DFT results

r²SCAN predicts that O interstitial near the interface of SiO₂ and Si₀.₅Ge₀.₅(001) strained to Si (Si₀.₅Ge₀.₅ side of interface 2 at 0.9 Å, 1 Ge + 1 Si bonded (q = 0) and 2 Si bonded (q = -2)) (remark: one site in one model; shallow levels aren't counted) has a lowest-energy charge state over the entire Si₀.₅Ge₀.₅ bandgap of 0.00 e.